Ca2Os2Si2B (I4/mmm)
functional: r2SCAN
magnetization M: 0.0 μB per atom

hollandite-type Mo4KO8 (I4/m, no. 87)
functional: r2SCAN
ρ: 6.26 g cm⁻³
energy above the lowest-energy combination of other phases: 67 meV per atom
cohesive energy per atom: 5.58 eV per atom
DOS at the Fermi level: 0.38 per eV per atom